Computed values

diamond cubic Si [Fd-3m], interstitial F next to interstitial O, in its lowest form at each charge
functional: r2SCAN
lowest principal value of the defect elastic dipole, q = +1, Fermi energy at the valence-band maximum (expansion positive): 6.1 eV
middle of the three eigenvalues of the elastic dipole P, charge state q = +1, Fermi level pinned at the VBM, P > 0 for expansion: 13.1 eV
highest elastic dipole principal value for the defect with charge +1, Fermi level at the top of the valence band (expansion positive): 19.3 eV

bare monoclinic HfO2(-111), Cl atom (bonded to Ti) of intact adsorbed TiCl4, coverage 0.76 per nm²
functional: HSE06 ΔSCF on r2SCAN+rVV10 geometries
remark: its lab check passed, but had no case like this
chlorine 2p3/2 ionisation energy referred to the adsorbate-free surface's vacuum level after calibration against a single measured line: 204.41 eV